First-principles data

According to r²SCAN, triclinic AgZnF₅ (silver zinc fluoride) (P1̄) has a distance between the nearest zinc and fluorine atoms of 1.87 Å and a distance between the nearest silver and fluorine atoms of 1.93 Å. At the r²SCAN level, Ti2Ni2GaSb (I-42d) shows a distance between the nearest titanium and nickel atoms of 2.44 Å, a distance between the nearest nickel and gallium atoms of 2.49 Å and a distance between the nearest nickel and antimony atoms of 2.52 Å. According to r²SCAN, orthorhombic CsNaPbO₃ (cesium sodium lead oxide) (Cmcm) has a distance between the nearest lead and oxygen atoms of 2.03 Å, a distance between the nearest sodium and oxygen atoms of 2.29 Å and a distance between the nearest cesium and oxygen atoms of 3.05 Å. According to r2SCAN+rVV10, tetragonal zinc telluride (ZnTe) (P4₂/mnm) has a distance between the nearest zinc and tellurium atoms of 2.61 Å. At the r²SCAN level, monoclinic Ti₂CoRhAs₂ (titanium cobalt rhodium arsenide) (Pm) shows a distance between the nearest titanium and cobalt atoms of 2.38 Å, a distance between the nearest cobalt and arsenic atoms of 2.39 Å and a distance between the nearest titanium and rhodium atoms of 2.49 Å. At the r²SCAN level, A15 SbTa₃ shows a minimum Ta–Ta interatomic distance of 2.63 Å and a distance between the nearest tantalum and antimony atoms of 2.95 Å. According to r2SCAN+rVV10, monoclinic C₁₂H₁₆FeN₂O₈ (C2/m) has a distance between the nearest hydrogen and oxygen atoms of 0.98 Å, a distance between the nearest hydrogen and carbon atoms of 1.08 Å, a distance between the nearest carbon and oxygen atoms of 1.26 Å, a distance between the nearest nitrogen and carbon atoms of 1.34 Å, a minimum C–C interatomic distance of 1.38 Å and a distance between the nearest iron and oxygen atoms of 2.12 Å. At the r²SCAN level, orthorhombic V-Co-Ga compound V₂CoGa (Immm) shows a distance between the nearest vanadium and cobalt atoms of 2.52 Å and a distance between the nearest cobalt and gallium atoms of 2.57 Å. At the r²SCAN level, tetragonal Ni-Rh-Zn-Al compound NiRh₄ZnAl₂ (P4/mmm) shows a distance between the nearest nickel and rhodium atoms of 2.56 Å, a distance between the nearest rhodium and aluminum atoms of 2.56 Å and a distance between the nearest rhodium and zinc atoms of 2.58 Å. According to r²SCAN, trigonal Ba₈Nb₇O₂₄ (barium niobium oxide) (P3m1) has a distance between the nearest niobium and oxygen atoms of 1.84 Å and a distance between the nearest barium and oxygen atoms of 2.67 Å. At the r²SCAN level, monoclinic La-Y-Pt compound La₂Y₃Pt₂ (C2/m) shows a distance between the nearest yttrium and platinum atoms of 2.85 Å and a distance between the nearest lanthanum and platinum atoms of 3.03 Å. According to r²SCAN, rhombohedral BiCu₃Se₃ (bismuth copper selenide) (R3̄) has a distance between the nearest copper and selenium atoms of 2.43 Å and a distance between the nearest bismuth and selenium atoms of 2.91 Å. At the r2SCAN+rVV10 level, tetragonal GaLiPo₂ (I4̄2d) shows a distance between the nearest gallium and polonium atoms of 2.72 Å and a distance between the nearest lithium and polonium atoms of 2.81 Å. According to r²SCAN, tetragonal Sc-Ru-Zn compound Sc₃RuZn₂ (P4/mmm) has a distance between the nearest scandium and ruthenium atoms of 2.77 Å and a distance between the nearest scandium and zinc atoms of 2.89 Å. At the r²SCAN level, monoclinic RbIrF₅ (rubidium iridium fluoride) (C2/c) shows a distance between the nearest iridium and fluorine atoms of 1.92 Å and a distance between the nearest rubidium and fluorine atoms of 2.85 Å. At the r2SCAN+rVV10 level, orthorhombic KAuNpSe₃ (potassium gold neptunium selenide) (Cmcm) shows a distance between the nearest gold and selenium atoms of 2.55 Å, a distance between the nearest neptunium and selenium atoms of 2.86 Å and a distance between the nearest potassium and selenium atoms of 3.30 Å. According to r²SCAN, AmP (Fm-3m) has a distance between the nearest americium and phosphorus atoms of 2.89 Å. According to r²SCAN, orthorhombic CsMgPdF₅ (cesium magnesium palladium fluoride) (Imma) has a distance between the nearest palladium and fluorine atoms of 1.97 Å, a distance between the nearest magnesium and fluorine atoms of 1.99 Å and a distance between the nearest cesium and fluorine atoms of 2.96 Å. At the r²SCAN level, TiRhIr2 (P4/mmm) shows a minimum Ir–Ir interatomic distance of 2.72 Å and a distance between the nearest titanium and rhodium atoms of 2.72 Å. According to r2SCAN+rVV10, orthorhombic Al₄SnTe₇ (aluminum tin telluride) (Pmn2₁) has a distance between the nearest aluminum and tellurium atoms of 2.56 Å and a distance between the nearest tin and tellurium atoms of 2.96 Å. At the r2SCAN+U level, triclinic K₂CaPu₃O₁₂ (potassium calcium plutonium oxide) (P1̄) shows a distance between the nearest plutonium and oxygen atoms of 1.76 Å, a distance between the nearest calcium and oxygen atoms of 2.50 Å and a distance between the nearest potassium and oxygen atoms of 2.59 Å. At the r2SCAN+rVV10 level, tetragonal Eu₂I₃SbSr (P4/mmm) shows a distance between the nearest europium and iodine atoms of 3.27 Å, a distance between the nearest europium and antimony atoms of 3.27 Å and a distance between the nearest strontium and iodine atoms of 3.27 Å. At the r²SCAN level, tetragonal Ba₂Au₄In₃Ge (barium gold indium germanide) (P4̄m2) shows a distance between the nearest gold and germanium atoms of 2.76 Å, a distance between the nearest gold and indium atoms of 2.76 Å and a distance between the nearest barium and indium atoms of 3.62 Å. According to r2SCAN+rVV10, Na3DyBr6 (R3) has a distance between the nearest dysprosium and bromine atoms of 2.78 Å and a distance between the nearest sodium and bromine atoms of 2.88 Å. According to r²SCAN, SrLaGa3 (Cmcm) has a minimum Ga–Ga interatomic distance of 2.48 Å, a distance between the nearest strontium and gallium atoms of 3.29 Å and a distance between the nearest lanthanum and gallium atoms of 3.35 Å. According to r2SCAN+rVV10, triclinic Li₂PbNpCl₈ (lithium lead neptunium chloride) (P1̄) has a distance between the nearest lithium and chlorine atoms of 2.32 Å, a distance between the nearest neptunium and chlorine atoms of 2.58 Å and a distance between the nearest lead and chlorine atoms of 2.83 Å. At the r²SCAN level, orthorhombic Ba-Ni-Zn compound BaNiZn (Pnma) shows a distance between the nearest nickel and zinc atoms of 2.37 Å and a distance between the nearest barium and nickel atoms of 2.91 Å. At the r2SCAN+rVV10 level, monoclinic Na₂BaNpCl₈ (sodium barium neptunium chloride) (P2/m) shows a distance between the nearest neptunium and chlorine atoms of 2.60 Å, a distance between the nearest sodium and chlorine atoms of 2.71 Å and a distance between the nearest barium and chlorine atoms of 2.93 Å. According to r²SCAN, trigonal LiPbYF₆ (lithium lead yttrium fluoride) (P3̄1c) has a distance between the nearest lithium and fluorine atoms of 2.06 Å, a distance between the nearest yttrium and fluorine atoms of 2.17 Å and a distance between the nearest lead and fluorine atoms of 2.48 Å. According to r²SCAN, rhombohedral Ca₄RhO₆ (calcium rhodium oxide) (R3̄c) has a distance between the nearest rhodium and oxygen atoms of 2.01 Å and a distance between the nearest calcium and oxygen atoms of 2.32 Å. According to r²SCAN, tetragonal W₂AlSi (tungsten aluminum silicide) (P4mm) has a distance between the nearest tungsten and silicon atoms of 2.63 Å, a distance between the nearest aluminum and silicon atoms of 2.66 Å and a distance between the nearest tungsten and aluminum atoms of 2.68 Å. At the r²SCAN level, orthorhombic V-Ru-Ir compound VRuIr (Cmcm) shows a distance between the nearest vanadium and iridium atoms of 2.62 Å and a minimum Ru–Ru interatomic distance of 2.63 Å.